Computed values

According to PBEsol ΔSCF on r²SCAN+rVV10 geometries, a B atom (bonded to 3 Br, and to O of the surface) of intact adsorbed BBr3 on hydroxylated α-Al₂O₃(0001) slab carrying 15.3 bridging OH groups per square nanometer of surface (0.73 nm⁻² coverage) (remark: not checked against measurements; a bond of the surface opens) has a B 1s XPS peak shift in binding energy, referenced to B with 3 bonded Br neighbours in BBr₃ vapour of -2.32 eV.
According to HSE06 on r²SCAN+rVV10 geometries, the ML WSe₂/ML Ga₂Se₃ vdW heterostructure (Ga₂Se₃ in the polar α-In₂Se₃ phase) (2×2 top layer, 30° interlayer rotation, √3×√3 polar bottom layer strained to fit, its intrinsic dipole pointing to WSe₂ above its fourfold side) (remark: not checked against measurements) has a calculated E_g of 1.87 eV.
At the r²SCAN+rVV10 level, a single Ir adatom at a type-A step edge (square microfacet) of Ru(0001) (remark: this method missed its lab check on barriers; the slab's magnetism may be an artefact) shows an E_a for hopping on the upper terrace of 0.620 eV, an E_a for hopping along the step foot of 1.242 eV, an E_a for step descent by hopping (initial state at the upper step edge) of 0.977 eV, an Ehrlich–Schwoebel barrier for hopping (step-descent saddle energy minus terrace saddle energy) of 0.366 eV, an activation energy for step descent via the exchange mechanism, starting at the upper edge of 0.492 eV and an ESB for descent by exchange (descent transition state relative to terrace transition state) of -0.120 eV.
At the HSE06 on r²SCAN geometries level, an O atom (bonded to 2 In and 1 Ga; 3.53 Å from the defect) at interstitial H (charge -1; as a hydroxyl; nearest metals In at 2.5 Å, In at 2.6 Å, In at 2.8 Å, Zn at 2.8 Å and Ga at 3.0 Å) in amorphous InGaZnO_x (In/Ga/Zn molar ratio 1/1/2) (remark: such values missed their lab check; a learned potential made the glass; metals trap two of the electrons, and in HSE06 such forms are almost never as stable as charge +1; includes a lasting rearrangement of the glass) shows a ¹⁷O C_Q of 4.28 MHz.
At the LAK on r²SCAN geometries level, heavily N-doped 4H-SiC (P6_3mc) with 2.78% substitution on the Si sublattice (1.3×10²¹ cm⁻³) (dopants: neutral and periodic, site: quasi-cubic, neighbors: 4 C, lattice: undoped r2SCAN, site symmetry: m, SOC: off) (remark: not checked against measurements; another form is close in energy, and other methods may prefer it; one dopant per cell can't show mixed charge states) shows a host-band free-carrier density normalised to the dopant density of 0.00.
At the r²SCAN ΔSCF on r²SCAN+rVV10 geometries level, a C atom (in C4H12N, which has no bond to the surface; bonded to N and 3 C) of reacted tBuNH2 (turned into C4H12N (with H from the slab, with no bond to the surface)) on am-SiO₂ with a surface OH concentration of 4.1 per nm² (0.69 nm⁻² coverage) (remark: its lab check passed, but had no case like this; one small patch, and a learned potential made the glass; the surface is metastable, as it has a lower form; other products may be lower) shows an E_B(C 1s) (adsorbate-free surface E_vac = 0, calibrated to one experimental line) of 292.48 eV.
At the a collision-limit estimate on CCSD(T)//PBE0-D3(BJ) level, the gas-phase reaction SnCl(OH)3 → Sn(OH)3 + Cl (remark: not checked against measurements) shows an upper bound on log10(k∞/s⁻¹) at 200 °C of -23.7, an upper bound on log10(k∞/s⁻¹) at 300 °C of -16.7 and an upper bound on log10(k∞/s⁻¹) at 400 °C of -11.8.
According to RPBE-D3//r²SCAN+rVV10, adsorbed SiF₄ on a hydroxylated monoclinic HfO₂(1̄11) slab with 2.3 terminal OH, 2.3 bridging OH and 2.3 H₂O per square nanometre (adsorbed without dissociation, 0.76/nm²) (remark: not checked against measurements; a bond of the surface opens) has an adsorption energy (negative if bound) of -1.16 eV.